Computed values

r²SCAN run on ZrCo2Si2 (I4/mmm) finished: high-frequency edge of the phonon DOS = 510 1/cm, average phonon frequency = 282 1/cm, Debye characteristic temperature from the first moment of the phonon spectrum = 541 K, maximum phonon gap = 79 1/cm, energy of zero-point lattice vibrations = 52.5 meV per atom, isochoric specific heat capacity (298 K) = 0.397 J/g·K
r²SCAN run on Cs2K(CO3)2 (C2/m) (remark: may be too low, without LO-TO splitting) finished: high-frequency edge of the phonon DOS = 1373 1/cm
r²SCAN run on Ba6PtTi5O18 (P3m1) finished: high-frequency edge of the phonon DOS = 789 1/cm, average phonon frequency = 317 1/cm, Debye characteristic temperature from the first moment of the phonon spectrum = 609 K, maximum phonon gap = 24 1/cm, energy of zero-point lattice vibrations = 59.0 meV per atom, isochoric specific heat capacity (298 K) = 0.388 J/g·K
r²SCAN run on β-B6O finished: high-frequency edge of the phonon DOS = 1163 1/cm, average phonon frequency = 750 1/cm, Debye characteristic temperature from the first moment of the phonon spectrum = 1438 K, maximum phonon gap = 43 1/cm, energy of zero-point lattice vibrations = 139.4 meV per atom, isochoric specific heat capacity (298 K) = 0.872 J/g·K